At the ωB97M-V/SMD//B3LYP-D4 level, the second transition state in the aqueous cleavage of the Si-N bond of Si(CH3)(OH)2-NHSiH3 (a cluster model of SiCN) by two HF (3 further explicit waters, etchant at 1 mol/L, its parts already together, associative path; at this point: Si-N breaks) shows a Si-N Wiberg bond order (bond to the leaving group) of 0.17, an intrinsic atomic orbital charge on the central Si of 1.85 e and an intrinsic atomic orbital charge on the leaving N of -0.98 e.

At the r2SCAN+rVV10//rev-vdW-DF2 level, single Cl atom on RuSi (CsCl type) (110) terminated by both Ru and Si, with 6.2 preadsorbed P per nm² (slab cell with a surface area of 0.97 nm²) (remark: the same calculation in rev-vdW-DF2 missed its lab check on clean surfaces; the surface itself rearranges) shows an adsorption energy (negative if bound) of -2.87 eV and a change in adsorption energy from the clean surface (positive if weaker) of 0.19 eV.

According to rev-vdW-DF2//r2SCAN+rVV10, the ligand transfer F* + TiBr4 → Br* + TiFBr3, which hands Br to a top La atom (originally bonded to 9 F) on LaF3(0001) (1.33 nm² cell) (remark: not checked against measurements; other bonds change too) has a reaction energy (from the separated reactants to the separated products) of -0.27 eV, a reaction energy (from the separated reactants to the adsorbed products, before desorption) of -1.26 eV and a desorption energy of the gaseous product of 0.99 eV.

At the detailed balance with unit sticking on rev-vdW-DF2 level, PH3 adsorbed on Al-terminated NiAl(100) (remark: this method missed its lab check on binding energies) shows a log10 of the desorption rate constant in s⁻¹ (200 °C) of 6.7, a log10 of the desorption rate constant in s⁻¹ (300 °C) of 8.1 and a log10 of the desorption rate constant in s⁻¹ (400 °C) of 9.1.

At the G0W0@ωB97X-D3(BJ)//ωB97X-D3(BJ) level, gaseous GaMe3(OMe2) (name: (dimethyl ether)trimethylgallium) (remark: not checked against measurements) shows a binding energy of occupied level 8 (counted from the highest, with levels of like energy grouped) of 15.0 eV, a binding energy of occupied level 9 (counted from the highest, with levels of like energy grouped) of 17.2 eV, a binding energy of occupied level 10 (counted from the highest, with levels of like energy grouped) of 17.3 eV, a binding energy of occupied level 11 (counted from the highest, with levels of like energy grouped) of 21.1 eV, a binding energy of occupied level 12 (counted from the highest, with levels of like energy grouped) of 21.7 eV and a binding energy of occupied level 13 (counted from the highest, with levels of like energy grouped) of 22.0 eV.

At the r2SCAN with half a core hole level, an O atom (neighbours Zn at 1.98 Å (which has 4 O), In at 2.11 Å (6 O), In at 2.12 Å (5 O), Zn at 2.21 Å (5 O)) in In-Ga-Zn oxide (amorphous, 3:2:1 metal atomic ratio) (pristine, quenched model 6, 1 eV broadening, energies calibrated against the measured ZnO peak) (remark: such values missed their lab check; a learned potential made the glass) shows an onset of the O K-edge absorption (where the cross-section reaches 0.25 Mb) of 531.06 eV, a centroid of the O K-edge absorption (over 528 to 548 eV) of 538.67 eV, a peak energy of the O K-edge absorption (1st of 4 peaks) of 532.6 eV, a peak energy of the O K-edge absorption (2nd of 4 peaks) of 537.8 eV, a peak energy of the O K-edge absorption (3rd of 4 peaks) of 541.5 eV and a peak energy of the O K-edge absorption (4th of 4 peaks) of 543.4 eV.

According to DFT (PBEsol), t-Hf0.5Zr0.5O2:Sr (P42/nmc) with 3.12% Sr on the cation sublattice and 1.56% charge-compensating V_O on the O sublattice (epitaxial constraint: polar phase (111), biaxial strain +1%, orientation of lowest energy for this phase, 1 SQS, Zr16Hf15SrO63) (remark: the same calculation in r2SCAN+rVV10 missed its lab check) has an energy relative to the polar Pca21 film of 30.2 meV per formula unit.

At the PBEsol ΔSCF on HSE06 geometries level, a Si atom (bonded to 4 O at 1.61 to 1.64 Å; 4.3 Å from the defect's centre; 2.5 Å into the amorphous SiO2 from the Si/SiO2 interface at the channel's lower face) at interstitial H (charge -1; 1.8 Å into the amorphous SiO2 from the SiO2/Hf0.5Zr0.5O2 interface nearest the channel's lower face) in a stack of Hf0.5Zr0.5O2/SiO2 on Si(001) (remark: atoms' shifts narrowly missed their lab check; one small model of the interface; the frozen core made Si's shifts 12% too large in test molecules; includes this model's interface dipole) shows a core-level Si 2p binding-energy shift (relative to the mean line inside the Si without the defect) of 2.18 eV, an initial-state part of the Si 2p shift (relative to the mean line inside the Si without the defect) of 0.37 eV and a final-state (screening) part of the Si 2p shift (relative to the mean line inside the Si without the defect) of 1.81 eV.

According to r2SCAN on HSE06 geometries, the tungsten interstitial (W_i) in zincblende gallium arsenide (charge +1, spin 1/2, about C3v symmetry, nucleus: W with 4 Ga at 2.57 to 2.74 Å and 6 As at 2.78 to 2.89 Å, part of the defect and with the most spin) (remark: transition-metal guests' couplings missed their lab check; the orbital term is left out, and may be large; the isotropic part lacks core polarization; in a test radical the isotropic part was over 25% off the all-electron value) has an axial ¹⁸³W hyperfine coupling b (A∥ = a + 2b) of 11.3 MHz.

At the DFT (PBEsol) level, Si diffusion along the coincidence interface between Mo (110) and the Ta-terminated (0001) face of WC-type TaN (surface cell ratio 15:14, misorientation 0.4°, ε1 = 1.4% and ε2 = -0.7% in TaN) (remark: the same calculation in r2SCAN missed its lab check; an idealized interface) shows an activation energy including any defect formation (along [-111]) of 4.26 eV and an activation energy including any defect formation (along [1-12]) of 4.00 eV.

At the binary-encounter-Bethe (BEB) theory on G0W0 levels//ωB97X-D3(BJ) level, gaseous InH2(PH3) (name: dihydrido(phosphine)indium) (remark: not checked against measurements) shows an electron energy at the peak of the ionization cross section of 62 eV.

At the binary-encounter-Bethe (BEB) theory on Hartree-Fock orbitals with an ωB97M-V threshold level, gaseous MnEt(CO)4 (name: tetracarbonyl(ethyl)manganese) (remark: not checked against measurements; its ionization threshold is unsure) shows an electron-impact ionization rate coefficient (Maxwellian electrons, kT = 2 eV) of 4.3e-16 m³/s, an electron-impact ionization rate coefficient (Maxwellian electrons, kT = 3 eV) of 2.9e-15 m³/s, an electron-impact ionization rate coefficient (Maxwellian electrons, kT = 5 eV) of 1.8e-14 m³/s and an electron-impact ionization rate coefficient (Maxwellian electrons, kT = 10 eV) of 1e-13 m³/s.

At the rev-vdW-DF2//r2SCAN+rVV10 level, the reaction Y(dmae)3* + 3 H* (on O) → Y vacancy holding 3 H + Y(dmae)3(g) (dmae = 2-dimethylaminoethoxide) at a top Y atom (originally bonded to 5 O) on clean (111) surface of bixbyite Y2O3 (1.94 nm² slab cell) (remark: not checked against measurements; a state may be metastable) shows a desorption energy of the etch product of 6.02 eV.

At the r2SCAN + T-matrix level, the lithium interstitial (Li_i) in carbon [Fd-3m] (charge state +1) (remark: not checked against measurements) shows a lowest resonant phonon-scattering frequency (sharp or broad, from the scattering phase shifts) of 27 THz.

At the DFT (PBEsol) level, a foreign In atom on the (111) crystal face of iridium [Fm-3m] (unreconstructed vicinal (332), close-packed B-type steps (triangular microfacet), terrace width 12.5 Å, one In per 8.1 Å of step length, In adatom at an hcp terrace site) shows a height above the unrelaxed terrace of 2.20 Å and a shortest In-Ir distance of 2.77 Å.

At the ωB97M-V/SMD//B3LYP-D4 level, Mo–O bond cleavage in MoO2(OH)-OMoO2OH (a cluster model of MoO3) by H3PO4 in aqueous solution (1 supplementary explicit water, [etchant] 1 mol/L, the new group coordinating to the metal as the first step) (remark: this method missed its lab check; the change with temperature is unreliable; the metal has fewer neighbors than in many solids, so may react far more easily than its film; the metal may hold too few waters; ωB97M-V's barriers on metals are below measured ones; forms with a further bridge, which can be much lower, were left out) shows a Gibbs energy barrier at 80 °C (largest rise from the reactants or any minimum reached first) of 40.5 kJ/mol, a log10 of the Eyring rate per bond in s⁻¹ (80 °C, 1 mol/L of etchant) of 6.9, a Gibbs energy barrier at 160 °C (largest rise from the reactants or any minimum reached first) of 51.1 kJ/mol and a log10 of the Eyring rate per bond in s⁻¹ (160 °C, 1 mol/L of etchant) of 6.8.

According to RPBE//rev-vdW-DF2, adsorbed HCOO on Ru(0001) with preadsorbed C2H5 at 4.9 per nm² (slab cell with a surface area of 1.02 nm²) (remark: the same calculation in rev-vdW-DF2 missed its lab check on clean surfaces; the layer has a lower arrangement that the search missed; the search may have missed a lower arrangement of the layer) has a formation energy (against H2O(g), CH4(g) and H2(g)) of 1.76 eV and a change in adsorption energy from the clean surface (positive if weaker) of 0.19 eV.

According to HSE06 ΔSCF, an O atom (bonded to 2 Ge at 1.74 to 1.75 Å with an angle of 135°; 2.6 Å from the defect's centre; 2.8 Å into the amorphous GeO2 from the interface) at an O vacancy (charge 0; 2.6 Å into the amorphous GeO2 from the interface) in a stack of GeO2 on Ge(001) (remark: atoms' shifts narrowly missed their lab check; one small model of the interface) has a core-level O 1s binding-energy shift (relative to the mean line inside the amorphous GeO2 without the defect) of -0.20 eV.

At the r2SCAN+rVV10 level, the band of the bend of OH bonded to Si (the highest in wavenumber of 3 such; one mode per cell) at the reacting site before the step O-H* + (O)2Hf(NEtMe)2* → (O)3Hf(NEtMe)* + HNEtMe (earlier: Hf(NEtMe)4 binds at O-H and loses NEtMe as HNEtMe, then the grafted group loses NEtMe as HNEtMe to another O-H) on a-SiO2 with 4.1 surface OH sites per nm² (1.5 nm² per periodic cell) (remark: one small patch, and a learned potential made the glass) shows a share of the named motion in the band of 77 %.

At the LAK on r2SCAN geometries level, Ce-doped MgZnO2 (Pmc2₁), 6.25% Ce_Zn, 1.3×10²¹ cm⁻³ (neutral dopants arranged periodically in an ordered alloy, fixed undoped r2SCAN cell, without spin-orbit interaction) (remark: not checked against measurements) shows a Fermi level above the conduction band edge (undoped host with as many electrons in jellium) of 1.086 eV.

According to harmonic transition-state theory on RPBE//rev-vdW-DF2, Si2Cl6* → SiCl2SiCl3* + Cl* on Co-precovered, Si-terminated CoSi2(111) (5.4 Co/nm²) (slab cell with a surface area of 1.12 nm²) (remark: the saddle is mainly another motion than the bond's breaking; may be too fast, as any rise to the separated fragments isn't counted; the reactant is unbound in this method, so this means little) has a log10 of the forward rate constant in s⁻¹ (200 °C) of 9.7, a log10 of the forward rate constant in s⁻¹ (300 °C) of 10.2 and a log10 of the forward rate constant in s⁻¹ (400 °C) of 10.5.

At the rev-vdW-DF2 on r2SCAN+rVV10 geometries level, the reaction As-Se + HF → As-F + H-Se of one molecule with one As-Se bond in amorphous As2Se3 network (attack on the As of an AsSe3 unit at one 2.49 Å bond chosen for a low saddle point, leaving Se shared by 2 As with a bridging angle of 90°) (remark: the same calculation in r2SCAN+rVV10 missed its lab check on reaction energies; a learned potential made the glass) shows a reaction energy (from the free gas and the empty glass, negative if favourable) of 0.31 eV.

At the ωB97M-V/SMD//B3LYP-D4 with 12 explicit outer waters level, [Ru(C6H4O2)3]³⁻(aq) (octahedral, doublet, ligand bound by 6 phenolic O; ligand, in any protonation state: catecholate) shows a total intrinsic atomic orbital charge on the outer waters of -0.83 e.

At the ωB97M-V/SMD//B3LYP-D4 level, water attack on Si(SiH3)3-H (a cluster analogue of silicon) with Si–H bond rupture in aqueous media (associative pathway in pure water, 4 extra explicit H2O) (remark: this method missed its lab check) shows a Gibbs energy of the reactant complex relative to the separated reactants (25 °C) of 25.5 kJ/mol, a Gibbs energy of the first transition state relative to the separated reactants (Si-O forms and 2 H transfers, 25 °C) of 122.6 kJ/mol, a Gibbs energy of the intermediate relative to the separated reactants (adduct, 25 °C) of 120.6 kJ/mol, a Gibbs energy of the second transition state relative to the separated reactants (Si-H breaks and 2 H transfers, 25 °C) of 127.8 kJ/mol and a Gibbs energy of the product complex relative to the separated reactants (25 °C) of -14.6 kJ/mol.

At the CCSD(T)//ωB97X-D3(BJ) level, the protonolysis reaction BCl3(g) + PH3(g) → BCl2PH2(g) + HCl(g) shows a reaction enthalpy at 298 K of 57.2 kJ/mol.

According to r2SCAN with semicore states, a Zn atom (bonded to 4 O at 1.90 to 2.07 Å) in amorphous In-Ga-Zn oxide (In:Ga:Zn = 2:1:1) (defect-free, quenched sample 8) (remark: such values missed their lab check; a learned potential made the glass) has a quadrupole coupling C_Q of ⁶⁷Zn of 21.1 MHz.

According to r2SCAN ΔSCF on HSE06 geometries, an Al atom (bonded to 5 O at 1.81 to 1.98 Å and 1 F at 2.10 Å; bonded to the added F; 1.8 Å into the amorphous Al2O3 from the interface at the Ga face (0001) of Al0.25Ga0.75N) at an O vacancy with added F (charge +1; 0.8 Å into the amorphous Al2O3 from the interface at the Ga face (0001) of Al0.25Ga0.75N) in a stack of Al0.25Ga0.75N(0001) with an overlayer of Al2O3 (remark: atoms' shifts narrowly missed their lab check; one small model of the interface; the glass has partly ordered; the frozen core made Al's shifts 12% off in test molecules; includes this model's interface dipole) has a core-level Al 2p binding-energy shift (relative to the mean line inside the Al0.25Ga0.75N without the defect) of 1.71 eV.

At the HSE06 on r2SCAN+rVV10 geometries level, Zn-substituted polar orthorhombic ZrO2 with Zn on 3.12% of cation sites and 1.56% of the O sites vacant to compensate it ((111)-oriented film at +2% biaxial strain, single Zr31ZnO63 special quasirandom structure, lowest unconstrained polarization-switching path found for 32 formula units) shows a computed band gap (at the transition state) of 5.43 eV.

According to HSE06 hybrid DFT, gold substituting for yttrium (Au_Y) in YAG (YAG) [Ia-3d] has a lowest stable charge of -2 e.

According to HSE06 on r2SCAN geometries, a Ga atom (bonded to 4 O; 2.90 Å from the defect) at interstitial H (charge +1; as a hydroxyl; nearest metals Zn at 2.3 Å, Ga at 2.4 Å, Ga at 2.9 Å, Zn at 3.0 Å and Ga at 3.1 Å) in amorphous gallium zinc oxide with an atomic Ga:Zn ratio of 2:1 (remark: such values missed their lab check; a learned potential made the glass; includes a lasting rearrangement of the glass) has a quadrupole coupling C_Q of ⁷¹Ga of 16.3 MHz.

According to PBEsol ΔSCF on r2SCAN+rVV10 geometries, a C atom (bonded to 3 H and Si; one of 3 alike) of intact adsorbed SiMe3F on hydroxylated monoclinic HfO2 (-111) facet with 2.3 terminal OH and 2.3 μ-OH groups per nm² (adsorbate coverage of 0.76 per nm²) (remark: not checked against measurements; at best metastable, as a reacted form is lower) has a core-level C 1s binding-energy shift (relative to C bonded to 3 H and Si in gaseous SiMe3F) of -0.15 eV.

At the HSE06 on r2SCAN+rVV10 geometries level, zinc blende GaN with Be on 16.7% of the cation sites and Ti on 16.7% of the cation sites (stress-free, one quasi-random Ga32Be8Ti8N48 cell) (remark: not checked against measurements) shows a highest filled level relative to the wurtzite phase's (aligned at the anions) of -0.35 eV and a lowest empty level relative to the wurtzite phase's (aligned at the anions) of 0.09 eV.